Computed values

| compound | system | functional | remark | result |
|---|---|---|---|---|
| adsorbed HCOOH → adsorbed CHOH + adsorbed O on Ru(0001) bearing 1.3 adsorbed chd per nm² | 1.59 nm² cell, chd: 1,3-cyclohexadiene | rev-vdW-DF2 | this method missed its lab check on clean surfaces' barriers; the search may have missed a lower arrangement of the layer | activation energy from the adsorbed reactant 0.64 eV |
| SiClF(ads) → SiF(ads) + Cl(ads) on tetragonal MoSi2(110) (Mo/Si termination) | - | r2SCAN+rVV10//rev-vdW-DF2 | the same calculation in rev-vdW-DF2 missed its lab check | activation energy from the adsorbed reactant 0.20 eV |
| the reaction MoOCl3* → MoOCl2* + Cl* on Mo(110) precovered with 3.6 C2H5 per nm² | 1.12 nm² cell | RPBE//rev-vdW-DF2 | it may split as it lands; the layer rearranges into a higher form than its reference, and a lower one may exist; further bonds break past the saddle | activation energy from the adsorbed reactant 0.19 eV |
| *Al(CH3)3Cl → *Al(CH3)3 + *Cl over Ni(111) | - | optB88-vdW//rev-vdW-DF2 | the same calculation in rev-vdW-DF2 missed its lab check; a bond is so stretched that an adsorbate may be little more than its pieces; further bonds break past the saddle | activation energy from the adsorbed reactant 0.21 eV |
| reaction Hf(NH3)CpCl* → Hf(HCl)(NH2)(Cp)* on Hf/N-terminated HfN(100) | - | optB88-vdW//rev-vdW-DF2 | the same calculation in rev-vdW-DF2 missed its lab check; only an estimate, as no saddle converged; a reactant or product has no intact minimum | activation energy from the adsorbed reactant 1.89 eV |
| reaction TiCp2* → Ti(cyclo[CCHCHCHCH])(Cp)* + H* on Si-terminated C49-TiSi2(021) (axes a < c < b) | - | RPBE//rev-vdW-DF2 | the surface itself rearranges | activation energy from the adsorbed reactant 0.35 eV |
| reaction Co(acac)2* → Co(CH3C(O)CHC(CH2)O)(acac)* + H* on Si-terminated CoSi2(111) precovered with 2.7 acac per nm² | 1.49 nm² cell, acac: acetylacetonate | rev-vdW-DF2 | this method missed its lab check on clean surfaces' barriers; an adsorbed state may be short-lived; the barrier may be far too high, as the path may not begin at the reactant's lowest pose; the surface itself rearranges; the layer rearranges into a higher form than its reference, and a lower one may exist; the search may have missed a lower arrangement of the layer | activation energy from the adsorbed reactant 1.94 eV |
| the reaction SiH4* → SiH3* + H* on Ru/Si-terminated CsCl-type RuSi(110) precovered with 8.2 Cl per nm² | 0.97 nm² cell | optB88-vdW//rev-vdW-DF2 | the same calculation in rev-vdW-DF2 missed its lab check on clean surfaces' barriers; the surface itself rearranges; the layer has a lower arrangement that the search missed; the layer rearranges into a higher form than its reference, and a lower one may exist; the search may have missed a lower arrangement of the layer | activation energy from the adsorbed reactant 0.42 eV |
| Ir(acac)(CO)2* → Ir(CO)2* + acac* step on Ir(111) with 6.2 CH3 per 100 Å² preadsorbed | 1.61 nm² cell, acac: acetylacetonate | optB88-vdW//rev-vdW-DF2 | the same calculation in rev-vdW-DF2 missed its lab check on clean surfaces' barriers; DFT didn't follow the whole path | activation energy from the adsorbed reactant 2.07 eV; TS energy vs. gas-phase reactant 0.39 eV; difference in gas-referenced transition-state energy between the covered and clean surfaces (covered − clean) 2.18 eV |
| Rh(acac)(CO)2(ads) → Rh(acac)(CO)(ads) + CO(ads) on Rh(211) at a precoverage of 4.5 Si nm⁻² | 1.78 nm² cell, acac: acetylacetonate | RPBE//rev-vdW-DF2 | - | activation energy from the adsorbed reactant 0.83 eV; TS energy vs. gas-phase reactant 0.11 eV |
| the reaction Ni(tmeda)Cl2* → Ni(tmeda)Cl* + Cl* on Al-terminated NiAl(100) | tmeda: tetramethylethylenediamine | optB88-vdW//rev-vdW-DF2 | the same calculation in rev-vdW-DF2 missed its lab check; it probably has a faster way to split | activation energy from the adsorbed reactant 0.09 eV; TS energy vs. gas-phase reactant -5.22 eV |
| reaction Cu(P(CH3)3)(Cp)* → Cu(Cp)* + P(CH3)3* on Al-terminated θ-CuAl2(001) precovered with 15.9 Al per nm² | surface cell area 1.83 nm² | rev-vdW-DF2 | this method missed its lab check on clean surfaces' barriers; an adsorbed state may be short-lived | activation energy from the adsorbed reactant 0.45 eV |
| reaction Al(dmap)Cl2* → AlCl2* + dmap* on Al/Cu-terminated η2-CuAl(001) (axes b < c < a) | dmap: 1-dimethylamino-2-propoxide | RPBE//rev-vdW-DF2 | the surface itself rearranges; DFT didn't follow the whole path | activation energy from the adsorbed reactant 0.91 eV; TS energy vs. gas-phase reactant 0.50 eV |
| reaction Si2H6* → 2 SiH3* on Si-terminated PtSi(011) (axes b < a < c) precovered with 5.1 F per nm² | surface cell area 1.58 nm² | optB88-vdW//rev-vdW-DF2 | the same calculation in rev-vdW-DF2 missed its lab check on clean surfaces' barriers; it may split as it lands; only an estimate, as no saddle converged | activation energy from the adsorbed reactant 2.06 eV |
| loss of one I atom from adsorbed AlCl2I to the surface, forming AlCl2* and I*, on Al-terminated Ni2Al3(10-11) | - | r2SCAN+rVV10//rev-vdW-DF2 | the same calculation in rev-vdW-DF2 missed its lab check | activation energy from the adsorbed reactant 0.34 eV; TS energy vs. gas-phase reactant -2.47 eV |
| Cl–H bond cleavage in HCl* on Si-terminated tetragonal WSi2(112) precovered to 8.0 Cl per nm² | surface cell area 1.24 nm² | optB88-vdW//rev-vdW-DF2 | the same calculation in rev-vdW-DF2 missed its lab check on clean surfaces' barriers; the surface itself rearranges; the layer rearranges into a lower form than its reference; the layer has a lower arrangement that the search missed; counts from the reactant's rearranged layer; may include a further rebuilding of the surface | activation energy from the adsorbed reactant 0.62 eV |